First-principles data

formula, space group, method, result
wurtzite ZnSe, -, LDA, "lowest eigenvalue of the piezoelectric strain tensor d_3jk (field along polar axis 3) -0.7 pC/N; maximum thickness-shear electromechanical coupling coefficient k² 0.1 %; maximum effective transverse piezoelectric coefficient e31,f 0.10 C m⁻²; largest ratio of the squared effective piezoelectric coefficient e31,f to the absolute permittivity 0.1 GPa"
orthorhombic BaNdO4B, Amm2, r²SCAN, "lowest eigenvalue of the piezoelectric strain tensor d_3jk (field along polar axis 3) -7.9 pC/N; maximum thickness-shear electromechanical coupling coefficient k² 9.1 %; maximum effective transverse piezoelectric coefficient e31,f 1.39 C m⁻²; largest ratio of the squared effective piezoelectric coefficient e31,f to the absolute permittivity 9.8 GPa"
orthorhombic SnCaLi2S4, Pmn21, GGA-PBEsol, "lowest eigenvalue of the piezoelectric strain tensor d_3jk (field along polar axis 3) -30.0 pC/N; maximum thickness-shear electromechanical coupling coefficient k² 37.7 %; maximum effective transverse piezoelectric coefficient e31,f 1.28 C m⁻²; largest ratio of the squared effective piezoelectric coefficient e31,f to the absolute permittivity 15.8 GPa"
orthorhombic MgLi2Cl4, Cmc21, GGA-PBEsol, "lowest eigenvalue of the piezoelectric strain tensor d_3jk (field along polar axis 3) -16.0 pC/N; maximum thickness-shear electromechanical coupling coefficient k² 17.2 %; maximum effective transverse piezoelectric coefficient e31,f 0.31 C m⁻²; largest ratio of the squared effective piezoelectric coefficient e31,f to the absolute permittivity 2.0 GPa"
hexagonal Mo4K2O13, P6, r²SCAN, "lowest eigenvalue of the piezoelectric strain tensor d_3jk (field along polar axis 3) -12.5 pC/N; maximum thickness-shear electromechanical coupling coefficient k² 16.4 %; maximum effective transverse piezoelectric coefficient e31,f 1.52 C m⁻²; largest ratio of the squared effective piezoelectric coefficient e31,f to the absolute permittivity 13.9 GPa"
Li2HgBr4, Pmn21, GGA-PBEsol, "lowest eigenvalue of the piezoelectric strain tensor d_3jk (field along polar axis 3) -20.9 pC/N; maximum thickness-shear electromechanical coupling coefficient k² 11.0 %; maximum effective transverse piezoelectric coefficient e31,f 0.28 C m⁻²; largest ratio of the squared effective piezoelectric coefficient e31,f to the absolute permittivity 1.2 GPa"
orthorhombic Zr2CeO6, Pca21, GGA-PBEsol, "lowest eigenvalue of the piezoelectric strain tensor d_3jk (field along polar axis 3) 0.2 pC/N; maximum thickness-shear electromechanical coupling coefficient k² 1.9 %; maximum effective transverse piezoelectric coefficient e31,f 1.63 C m⁻²; largest ratio of the squared effective piezoelectric coefficient e31,f to the absolute permittivity 9.1 GPa"
orthorhombic Ta2CaO6, Pmc21, GGA-PBEsol, "lowest eigenvalue of the piezoelectric strain tensor d_3jk (field along polar axis 3) -5.1 pC/N; maximum thickness-shear electromechanical coupling coefficient k² 21.4 %; maximum effective transverse piezoelectric coefficient e31,f 2.56 C m⁻²; largest ratio of the squared effective piezoelectric coefficient e31,f to the absolute permittivity 14.0 GPa"
orthorhombic K2GeO3, Cmc21, GGA-PBEsol, "lowest eigenvalue of the piezoelectric strain tensor d_3jk (field along polar axis 3) -3.8 pC/N; maximum thickness-shear electromechanical coupling coefficient k² 2.1 %; maximum effective transverse piezoelectric coefficient e31,f 0.22 C m⁻²; largest ratio of the squared effective piezoelectric coefficient e31,f to the absolute permittivity 0.8 GPa"
RbVB2O6, Pna21, r²SCAN, lowest eigenvalue of the piezoelectric strain tensor d_3jk (field along polar axis 3) -4.1 pC/N; highest piezoelectric charge constant in shear 10.1 pC/N; maximum thickness-shear electromechanical coupling coefficient k² 3.5 %
rhombohedral SnNaF3, R3c, GGA-PBEsol, "lowest eigenvalue of the piezoelectric strain tensor d_3jk (field along polar axis 3) 12.4 pC/N; maximum thickness-shear electromechanical coupling coefficient k² 64.7 %; maximum effective transverse piezoelectric coefficient e31,f 1.15 C m⁻²; largest ratio of the squared effective piezoelectric coefficient e31,f to the absolute permittivity 11.3 GPa"
Li2HPO4, Pmn21, GGA-PBEsol, "lowest eigenvalue of the piezoelectric strain tensor d_3jk (field along polar axis 3) -10.0 pC/N; maximum thickness-shear electromechanical coupling coefficient k² 18.4 %; maximum effective transverse piezoelectric coefficient e31,f 0.66 C m⁻²; largest ratio of the squared effective piezoelectric coefficient e31,f to the absolute permittivity 7.2 GPa"